Computed values

InGa2Al2P5 (Imm2); r2SCAN+D3(BJ)-ATM; heat of formation -0.56 eV atom⁻¹